Computed values

| crystal | system | method | Cd-O bond length (3 nearest O atoms) [Å] | radial force constant k_r between Cd and each of its 3 nearest O neighbours [eV/Å²] | interatomic distance r(Cd–O) to the 4th closest O atom [Å] | spring constant along the line from cadmium to the 4th closest oxygen atom [eV/Å²] |
|---|---|---|---|---|---|---|
| ZnO | Cd_Zn, neutral | HSE | 2.16 | 7.1 | 2.18 | 6.2 |